## hafnium(IV) silicate (I4₁/amd), P substituting for Si adjacent to P substituting for Si (P(Si)–P(Si)), charge +1, spin 1/2, about C1 symmetry, nucleus: O with 1 P at 1.68 Å and 2 Hf at 2.13 to 2.15 Å, 1.68 Å from the atom with the most spin
hybrid DFT (HSE06) results
remark: this charge is never the stable one
smallest-magnitude principal value of the ¹⁷O hyperfine tensor: -122 MHz
¹⁷O principal hyperfine coupling constant (middle by magnitude): -124 MHz
¹⁷O HFC principal value Aii (greatest in magnitude): -204 MHz
core-polarization contribution to the ¹⁷O isotropic hyperfine coupling constant: 20.2 MHz

## α-aluminum(III) oxide, C substituting for O adjacent to Zn substituting for Al (C(O)–Zn(Al)), charge -1, spin 1, about C1 symmetry, nucleus: O with 3 Al at 1.82 to 1.93 Å and 1 Zn at 1.96 Å, 2.88 Å from the atom with the most spin
hybrid DFT (HSE06) results
smallest-magnitude principal value of the ¹⁷O hyperfine tensor: -11.3 MHz
¹⁷O principal hyperfine coupling constant (middle by magnitude): -11.6 MHz
¹⁷O HFC principal value Aii (greatest in magnitude): -20.3 MHz
core-polarization contribution to the ¹⁷O isotropic hyperfine coupling constant: 2.14 MHz

## monoclinic hafnium(IV) oxide (P2₁/c), Si substituting for Hf adjacent to Ti substituting for Hf (Si(Hf)–Ti(Hf)), charge +1, spin 1/2, about C1 symmetry, nucleus: O with 3 Hf at 2.04 to 2.14 Å, 4.8 Å from the atom with the most spin
hybrid DFT (HSE06) results
remark: a lower, rearranged state exists
smallest-magnitude principal value of the ¹⁷O hyperfine tensor: -0.43 MHz
¹⁷O principal hyperfine coupling constant (middle by magnitude): -0.57 MHz
¹⁷O HFC principal value Aii (greatest in magnitude): -13.8 MHz
core-polarization contribution to the ¹⁷O isotropic hyperfine coupling constant: 3.58 MHz

## hafnium zirconate (Pc), Mg substituting for Hf adjacent to W substituting for Hf (Mg(Hf)–W(Hf)), polar orthorhombic phase, Hf and Zr in alternate (001) planes, charge +1, spin 1/2, about C1 symmetry, nucleus: O with 1 Mg at 2.10 Å, 1 Hf at 2.28 Å and 1 Zr at 2.28 Å, with the most spin
hybrid DFT (HSE06) results
smallest-magnitude principal value of the ¹⁷O hyperfine tensor: 80.0 MHz
¹⁷O principal hyperfine coupling constant (middle by magnitude): 81.3 MHz
¹⁷O HFC principal value Aii (greatest in magnitude): -306 MHz
core-polarization contribution to the ¹⁷O isotropic hyperfine coupling constant: 110 MHz